Computed values

bare (-111) surface of monoclinic ZrO2, surface Zr atom (bonded to 6 O, and to O of the adsorbate; 1.3 Å below the adsorbate-free surface's top heavy atom) beside intact adsorbed EtOH, surface coverage 0.75 nm⁻² by HSE06 ΔSCF on r2SCAN+rVV10 geometries (remark: its lab check passed, but had no case like this; less sure for a transition metal in a compound) → Zr 3d5/2 BE shift from the substrate signal 0.07 eV
bare (-111) surface of monoclinic HfO2, Zr atom (bonded to 4 Cl, and to 2 O of the surface) of intact adsorbed ZrCl4, surface coverage 0.76 nm⁻² by PBEsol ΔSCF on r2SCAN+rVV10 geometries (remark: not checked against measurements; partly dissociated, with a bond stretched by over 18%; less sure for a transition metal in a compound) → Zr 3d5/2 core-level shift with respect to Zr bound to 4 Cl atoms in gaseous ZrCl4 -1.84 eV
Si(100)-p(2×2) (clean, buckled dimers), Zr atom (in Cl2Zr; bonded to 2 Cl, and to 3 Si of the surface) of reacted ZrCl4 (split into Cl2Zr (on Si) and 2 × Cl (on Si)), surface coverage 0.85 nm⁻² by r2SCAN ΔSCF on r2SCAN+rVV10 geometries (remark: not checked against measurements; other products may be lower; less sure, as electrons probably drifted into a level that the hole pulls down; less sure for a transition metal in a compound) → Zr 3d5/2 core-level shift with respect to Zr bound to 4 Cl atoms in gaseous ZrCl4 -3.65 eV, core-hole screening part of the Zr 3d5/2 CLS relative to Zr coordinated to 4 Cl in an isolated ZrCl4 molecule -2.70 eV
a-SiO2 functionalized with OH at 4.1 groups/nm², Zr atom (in C8H26N4Zr; bonded to 4 N, and to 2 O of the surface) of reacted Zr(NMe2)4 (turned into C8H26N4Zr (with H2 from the slab, on O)), surface coverage 0.69 nm⁻² by HSE06 ΔSCF on r2SCAN+rVV10 geometries (remark: not checked against measurements; one small patch, and a learned potential made the glass; the surface is metastable, as it has a lower form; other products may be lower; less sure for a transition metal in a compound) → core-level Zr 3d5/2 binding-energy shift (relative to Zr bonded to 4 N in gaseous Zr(NMe2)4) 1.35 eV
adsorbate-free (111) surface of CoSi2 with Si/Co/Si as its top three atomic layers, Zr atom (in Cl3Zr; bonded to 3 Cl, and to 4 Si and 3 Co of the surface) of reacted ZrCl4 (split into Cl3Zr (on Co and Si) and Cl (on Co and Si)), surface coverage 0.91 nm⁻² by PBEsol ΔSCF on r2SCAN+rVV10 geometries (remark: not checked against measurements; other products may be lower; less sure for a transition metal in a compound) → Zr 3d5/2 binding energy shift relative to Zr bonded to 4 Cl in gas-phase ZrCl4, with the work function of the adsorbate-free surface added -3.68 eV
hydroxylated α-Al2O3(0001) slab carrying 15.3 bridging OH groups per square nanometer of surface, Zr atom (in C9H17N2Zr; bonded to 2 N and 5 C, and to 3 O of the surface) of the adsorbed product of the step O-H* + ZrCp(NMe2)3 → O-Zr(C5H5)(NMe2)2* + HNMe2, surface coverage 0.73 nm⁻² by r2SCAN ΔSCF on r2SCAN+rVV10 geometries (remark: not checked against measurements; the product may have lower forms; less sure for a transition metal in a compound) → core-level Zr 3d5/2 binding-energy shift (relative to Zr bonded to 3 N and 5 C in gaseous ZrCp(NMe2)3) -0.34 eV, initial-state part of the Zr 3d5/2 shift (relative to Zr bonded to 3 N and 5 C in gaseous ZrCp(NMe2)3) 0.38 eV, final-state (screening) part of the Zr 3d5/2 shift (relative to Zr bonded to 3 N and 5 C in gaseous ZrCp(NMe2)3) -0.72 eV
pristine tungsten (110) substrate, Zr atom (in C8H23N4Zr; bonded to H and 4 N, and to 2 W of the surface) of reacted Zr(NMe2)4 (split into C8H23N4Zr (on W) and H (on W)), surface coverage 0.88 nm⁻² by r2SCAN ΔSCF on r2SCAN+rVV10 geometries (remark: not checked against measurements; other products may be lower; less sure for a transition metal in a compound) → core-level Zr 3d5/2 binding-energy shift (relative to Zr bonded to 4 N in gaseous Zr(NMe2)4, after adding the adsorbate-free surface's work function) -0.24 eV, initial-state part of the Zr 3d5/2 shift (relative to Zr bonded to 4 N in gaseous Zr(NMe2)4, after adding the adsorbate-free surface's work function) 2.55 eV, final-state (screening) part of the Zr 3d5/2 shift (relative to Zr bonded to 4 N in gaseous Zr(NMe2)4, after adding the adsorbate-free surface's work function) -2.79 eV
gaseous tetrakis(tert-butoxo)zirconium (Zr(OtBu)4), Zr atom (bonded to 4 O), isolated, in vacuum by HSE06 ΔSCF on r2SCAN+rVV10 geometries (remark: its lab check passed, but lacked some of these elements; less sure for a transition metal in a compound) → Zr 3d5/2 core-level shift with respect to Zr bound to 4 Cl atoms in gaseous ZrCl4 -2.85 eV